When NaKCsI<sub>3</sub> in C2/m, No. 12 is calculated with MACE-MPA-0 (machine-learned potential), the polycrystalline transverse sound velocity is 1.254 km s⁻¹ and the Debye temperature (elastic) is 116.0 K.

When the (010) surface of YHOSe in P21/m (13.8 Å film) is calculated with DFT (r2SCAN), the E<sub>surf</sub> is 0.7 J m-2.

We ran r2SCAN+rVV10 on Fe<sub>Bi</sub> in Bi<sub>2</sub>O<sub>2</sub>Se in I4/mmm, No. 139 (1/10 substitution) and found that its net spin magnetisation per cell is 5 μB and its maximum atom-resolved spin moment is 3.849 μB.

When AgF<sub>2</sub> in Immm, No. 71 is calculated with r2SCAN+D4, the density of electronic states g(E) within roughly 0.4 eV on either side of the Fermi level is 0.566 states/eV per atom.

We ran AK13 on neutral Cu<sub>i</sub> in AlCr<sub>3</sub>Zn<sub>2</sub>Se<sub>8</sub> in R-3m, No. 166 (supercell of 28 atoms) and found that its net spin magnetisation per cell is 19 μB and its maximum atom-resolved spin moment is 3.397 μB.

When the (11-20) facet of LaCa<sub>4</sub> in R-3m, No. 166 (thickness t = 3.8 Å) is calculated with vdW-DF-C09 (remark: doubtful: it includes the strain energy of another functional's geometry), the E<sub>surf</sub> is 0.9 J m-2.

When a two-dimensional crystal of GaSF in R3m, No. 160 (2 layers thick) is calculated with r2SCAN+D3(BJ), the average nearest-neighbor distance is 1.916 Å, the z<sub>max</sub> − z<sub>min</sub> of the atomic positions is 8.059 Å and the avg. interlayer spacing is 5.358 Å.

When the (110) facet of Zr<sub>2</sub>HfCN<sub>2</sub> in I4/mmm, No. 139 (thickness t = 9.1 Å) is calculated with DFT (LDA), the work function is 2.9 eV.